{"compound": "otherwise H-terminated Si(001)-(2×1)", "system": "reaction Cl* + H* → HCl(g) (recombinative desorption; both atoms leave one Si atom) with both atoms from the first of two neighbouring top atoms that aren't dimerised (SiH-Cl and GeH-H), slab model with a 2.36 nm² lateral cell", "method": "transition-state theory on ωB97M-V//r²SCAN+rVV10", "remark": "r2SCAN+rVV10 missed its lab check on barriers", "log10 of the rate constant of crossing the barrier in s⁻¹ (400 °C)": -7.8, "log10 of the rate constant of crossing the barrier in s⁻¹ (600 °C)": -2.8, "log10 of the rate constant of crossing the barrier in s⁻¹ (800 °C)": 0.4, "log10 of the rate constant of crossing the barrier in s⁻¹ (1000 °C)": 2.5}
{"compound": "hydroxylated α-cristobalite SiO2(101) with 4.9 single silanols per nm²", "system": "reaction Zn-O-H* + Hf(NMe2)4 → Zn-O-Hf(NMe2)3* + HNMe2 (next cycle's ligand exchange; following O-H* + ZnMe2 → O-ZnMe* + CH4 and then O-ZnMe* + H2O → O-Zn(OH)* + CH4; the grafted Zn is bonded to one O and one OH of the surface), slab model with a 1.63 nm² lateral cell", "method": "transition-state theory on rev-vdW-DF2//r²SCAN+rVV10", "remark": "r2SCAN+rVV10 missed its lab check on barriers; a barrierless path may exist; a lower path may exist; the products lie above the transition state", "log10 of the rate constant of crossing the barrier in s⁻¹ (from the adsorbed state, 100 °C)": 8.8, "log10 of the rate constant of crossing the barrier in s⁻¹ (from the adsorbed state, 200 °C)": 9.7, "log10 of the rate constant of crossing the barrier in s⁻¹ (from the adsorbed state, 300 °C)": 10.3, "log10 of the rate constant of crossing the barrier in s⁻¹ (from the adsorbed state, 400 °C)": 10.7}